[r2SCAN] LiMgPd2In2 (P-3m1): wavelength of the reflectance dip = 390 nm, minimum reflectance of the dip = 47 %
[r2SCAN] Ag2HfSn (P4/mmm): wavelength of the reflectance dip = 650 nm, minimum reflectance of the dip = 45 %
[r2SCAN] BaSn (I41/amd): wavelength of the reflectance dip = 550 nm, minimum reflectance of the dip = 40 %
[r2SCAN] Mg3Ag4 (I4/mmm): wavelength of the reflectance dip = 500 nm, minimum reflectance of the dip = 62 %
[r2SCAN] CrCo2GaC (P4/mmm): wavelength of the reflectance dip = 400 nm, minimum reflectance of the dip = 39 %
[r2SCAN] Sr7Sn3N2 (Cmmm): wavelength of the reflectance dip = 700 nm, minimum reflectance of the dip = 35 %
[r2SCAN] Sc6NiCu5 (Cmmm): wavelength of the reflectance dip = 480 nm, minimum reflectance of the dip = 29 %
[r2SCAN+rVV10] Y2MgTe3 (R-3c): wavelength of the reflectance dip = 540 nm, minimum reflectance of the dip = 14 %
[r2SCAN] Mg2AgIn (I4/mmm): wavelength of the reflectance dip = 720 nm, minimum reflectance of the dip = 75 %
[r2SCAN] Mn3Ga (Fm-3m): wavelength of the reflectance dip = 510 nm, minimum reflectance of the dip = 33 %
[r2SCAN] LuPtSn (P-62m): wavelength of the reflectance dip = 440 nm, minimum reflectance of the dip = 41 %
[r2SCAN+rVV10] ThSbSe (P4/nmm): wavelength of the reflectance dip = 600 nm, minimum reflectance of the dip = 30 %
[r2SCAN] MoNiPt (Imm2): wavelength of the reflectance dip = 600 nm, minimum reflectance of the dip = 61 %
[r2SCAN] Sr2ScPt3As4 (P-4m2): wavelength of the reflectance dip = 670 nm, minimum reflectance of the dip = 36 %
[r2SCAN+rVV10] La2SeS (P4/mmm): wavelength of the reflectance dip = 540 nm, minimum reflectance of the dip = 19 %
[r2SCAN] YRu4Sb12 (Im-3): wavelength of the reflectance dip = 630 nm, minimum reflectance of the dip = 47 %
[r2SCAN] Ba2Zn5Ge3 (Ibam): wavelength of the reflectance dip = 670 nm, minimum reflectance of the dip = 48 %
[r2SCAN] SrYS2 (R-3m): wavelength of the reflectance dip = 500 nm, minimum reflectance of the dip = 3 %
[r2SCAN] V2CrNi (P4/mmm): wavelength of the reflectance dip = 530 nm, minimum reflectance of the dip = 54 %
[r2SCAN] SmRh4B4 (P42/nmc): wavelength of the reflectance dip = 520 nm, minimum reflectance of the dip = 49 %
[r2SCAN] YScNiZn (F-43m): wavelength of the reflectance dip = 580 nm, minimum reflectance of the dip = 39 %
[r2SCAN+rVV10] BaNiO3-type barium titanium selenide: wavelength of the reflectance dip = 530 nm, minimum reflectance of the dip = 26 %
[r2SCAN] LaAgIn2 (Cmcm): wavelength of the reflectance dip = 520 nm, minimum reflectance of the dip = 44 %
[r2SCAN] Y2Pd9Zn (P4/mmm): wavelength of the reflectance dip = 620 nm, minimum reflectance of the dip = 45 %
[r2SCAN] Ca2Pt2ZnIn3 (Cm): wavelength of the reflectance dip = 530 nm, minimum reflectance of the dip = 48 %
[r2SCAN] Zr2ZnAs (P21/m): wavelength of the reflectance dip = 390 nm, minimum reflectance of the dip = 42 %
[r2SCAN] ZrCrSi (P4/nmm): wavelength of the reflectance dip = 430 nm, minimum reflectance of the dip = 42 %
[r2SCAN] BaPdPtGa2 (I-4m2): wavelength of the reflectance dip = 440 nm, minimum reflectance of the dip = 32 %
[r2SCAN] La5IrAg2 (Pbam): wavelength of the reflectance dip = 440 nm, minimum reflectance of the dip = 37 %
[r2SCAN] LaRuGa5 (P4/mmm): wavelength of the reflectance dip = 570 nm, minimum reflectance of the dip = 50 %
[r2SCAN+rVV10] Fr2TlCuBr6 (Fm-3m): wavelength of the reflectance dip = 570 nm, minimum reflectance of the dip = 3 %
[r2SCAN] NbPtCu (P-6m2): wavelength of the reflectance dip = 570 nm, minimum reflectance of the dip = 47 %